Computed values

## PbAs2O6 (P-31m), with the lattice vectors of PbSb2O6
r²SCAN results
computed band gap: 1.13 eV

## fluorite cadmium fluoride, ε_biax = +1.6% in the (001) plane
PBEsol results
energy relative to the unstrained cell: 3.959 meV/atom
mean in-plane stress, positive in tension: 3.049 GPa

## NiCuAl2 (P4/mmm)
LDA results
energy of formation: -0.50 eV per atom

## Sc3PtAu2 (P-3m1)
PET-OMAD-S (machine-learned potential) results
volume: 18.3 Å³ per atom